Computed values

Mo<sub>2</sub>Se<sub>3</sub>Te [P3m1, trigonal], neutral Se vacancy (V<sub>Se</sub>) (site 3 of 3), pure-element reservoirs, 24-atom supercell | vdW-DF-cx (remark: doubtful: it includes the strain energy of another functional's geometry) | ΔE<sub>f</sub>: 3.35 eV
Ti<sub>2</sub>Mo<sub>2</sub>CN [I-4m2, tetragonal], neutral Mo vacancy (V<sub>Mo</sub>), pure-element reservoirs, 30-atom supercell | PBE (remark: doubtful: it includes the strain energy of another functional's geometry) | ΔE<sub>f</sub>: 2.13 eV
WMo<sub>3</sub>Te<sub>8</sub> [Imm2, orthorhombic], neutral Mo vacancy (V<sub>Mo</sub>) (site 1 of 2), pure-element reservoirs, 24-atom supercell | optB88-vdW (remark: doubtful: it includes the strain energy of another functional's geometry) | ΔE<sub>f</sub>: 2.49 eV
KCd<sub>4</sub>P<sub>3</sub> [R-3m, rhombohedral], neutral P vacancy (V<sub>P</sub>) (4-fold site), (0001) biaxial strain ε = -3%, 32-atom cell, relative to the pure elements | PBEsol | ΔE<sub>f</sub>: 1.34 eV
ferroelectric orthorhombic HfO<sub>2</sub>, neutral Hf vacancy (V<sub>Hf</sub>), 24-site supercell, μ_Hf at the Hf-rich limit | r2SCAN | ΔE<sub>f</sub>: 17.15 eV
In4GaAlAs6 [P1], neutral Al-on-In antisite (site 3 of 4), 24-atom cell, from the pure elements | PBE (remark: doubtful: it includes the strain energy of another functional's geometry) | ΔE<sub>f</sub>: -0.81 eV
LaCeO<sub>3</sub> [P3m1, trigonal], neutral La vacancy (V<sub>La</sub>), pure-element reservoirs, 30-atom supercell | PBEsol | ΔE<sub>f</sub>: 3.48 eV
SnGe [P2<sub>1</sub>/m, monoclinic], neutral interstitial Sn (Sn<sub>i</sub>), 24-site supercell, μ_Sn at the Sn-rich limit | PBE+D3 (remark: doubtful: it includes the strain energy of another functional's geometry) | ΔE<sub>f</sub>: 2.04 eV
Sn<sub>3</sub>SiO<sub>8</sub> [Cmmm, orthorhombic], neutral O vacancy (V<sub>O</sub>) (next to 3 Sn), pure-element reservoirs, 24-atom supercell | PBEsol (remark: doubtful: it includes the strain energy of another functional's geometry) | ΔE<sub>f</sub>: 3.84 eV
In<sub>4</sub>GaSc<sub>3</sub>N<sub>8</sub> [P3m1, trigonal], neutral In antisite on the Sc site (In<sub>Sc</sub>) (site 2 of 3), pure-element reservoirs, 48-atom supercell | r2SCAN | ΔE<sub>f</sub>: 3.76 eV
Cd2HgS2Se [P3m1], neutral Hg-on-Se antisite, under +1.6% of biaxial strain in the (0001) plane (on the ordered crystal's own axes), 24-atom cell, from the pure elements | PBE+D3 (remark: doubtful: it includes the strain energy of another functional's geometry) | ΔE<sub>f</sub>: 1.96 eV
NbMoS<sub>2</sub>Se<sub>2</sub> [P-6m2, hexagonal], neutral Mo antisite on the Nb site (Mo<sub>Nb</sub>), pure-element reservoirs, 24-atom supercell | PET-OMat-S (machine-learned potential) (remark: doubtful: it includes the strain energy of another functional's geometry) | ΔE<sub>f</sub>: 0.45 eV
Ba3HfTi2O9 [Cmm2], neutral O vacancy (next to 1 Hf and 1 Ti), 30-atom cell, from the pure elements | SevenNet-l3i5 (machine-learned potential) | ΔE<sub>f</sub>: 5.78 eV
Ti2SiGe [P2/m], neutral Si vacancy, 24-atom cell, from the pure elements | PBEsol (remark: doubtful: it includes the strain energy of another functional's geometry) | ΔE<sub>f</sub>: 2.36 eV
YGa<sub>2</sub>N<sub>3</sub> [P3m1, trigonal], neutral Y vacancy (V<sub>Y</sub>), pure-element reservoirs, 24-atom supercell | PET-OMat-S (machine-learned potential) | ΔE<sub>f</sub>: 4.82 eV
HfTiSi<sub>4</sub> [F222, orthorhombic], neutral Ti vacancy (V<sub>Ti</sub>), pure-element reservoirs, 36-atom supercell | PBEsol | ΔE<sub>f</sub>: 4.36 eV
Pb<sub>2</sub>ZrTiO<sub>6</sub> [I4mm, tetragonal], neutral O vacancy (V<sub>O</sub>) (next to 1 Zr), pure-element reservoirs, 30-atom supercell | LDA (remark: doubtful: it includes the strain energy of another functional's geometry) | ΔE<sub>f</sub>: 5.60 eV
Sn2GeSi5 [R3m], neutral Si vacancy (next to 4 Sn), 32-atom cell, from the pure elements | r2SCAN (remark: doubtful: it includes the strain energy of another functional's geometry) | ΔE<sub>f</sub>: 1.29 eV
In<sub>3</sub>Sb<sub>2</sub>As [P2<sub>1</sub>, monoclinic], neutral Sb antisite on the As site (Sb<sub>As</sub>), pure-element reservoirs, 24-atom supercell | PBE | ΔE<sub>f</sub>: 0.25 eV
BaTe<sub>2</sub> [I4/mcm, tetragonal], neutral Ba vacancy (V<sub>Ba</sub>), 24-site supercell, μ_Ba at the Ba-rich limit | rSCAN (remark: doubtful: it includes the strain energy of another functional's geometry) | ΔE<sub>f</sub>: 5.03 eV
NbSi<sub>3</sub>C<sub>4</sub> [P3m1, trigonal], neutral C vacancy (V<sub>C</sub>) (site 2 of 4), pure-element reservoirs, 32-atom supercell | MACE-MPA-0 (machine-learned potential) | ΔE<sub>f</sub>: 1.98 eV
WMo<sub>3</sub>S<sub>8</sub> [Pmm2, orthorhombic], neutral W antisite on the Mo site (W<sub>Mo</sub>) (site 2 of 3), pure-element reservoirs, 24-atom supercell | vdW-DF-cx (remark: doubtful: it includes the strain energy of another functional's geometry) | ΔE<sub>f</sub>: 0.24 eV
Mg3Zn2O5 [I4/mmm], neutral Zn-on-Mg antisite (site 2 of 2), 50-atom cell, from the pure elements | PET-OMat-S (machine-learned potential) | ΔE<sub>f</sub>: 2.77 eV
Sn2GeSi [P3m1], neutral Sn vacancy (next to 4 Sn), 32-atom cell, from the pure elements | PBEsol | ΔE<sub>f</sub>: 0.71 eV